Calculated properties

| compound | system | method | remark | defect binding energy (positive if binding is favorable) relative to H_i placed 8.3 Å inside the Si, with the Fermi energy at the VBM of Si [eV] | energy released on capture of an interstitial H atom from 8.3 Å inside the Si with the Fermi level midway between the VBM and CBM of Si [eV] | energy gained on trapping H from an interstitial site 8.3 Å deep in the Si with EF at the bottom of the Si conduction band [eV] |
|---|---|---|---|---|---|---|
| N at the Si site with added H near the SiO2/Si(001) interface, interface structure 3 | 7.3 angstroms inside the silicon from interface 1 | r²SCAN | one site in one model; the passivant doesn't stay bonded at the defect; not checked against measurements | 1.66 | 2.06 | 1.88 |